DFT results

Formula	Case	Theory	Shortest phosphoryl O–Zr bond [Å]	Longest ligand Zr–O(phosphoryl) bond distance [Å]	Minimum Zr–O(H2O) bond distance [Å]	Maximum Zr–O distance to coordinated water [Å]
[Zr(P2O7)(H2O)6] in water	square antiprismatic, singlet, ligand bound by 2 phosphoryl O; ligand, in any protonation state: pyrophosphate	B3LYP-D4/C-PCM with no outer waters	2.053	2.058	2.264	2.312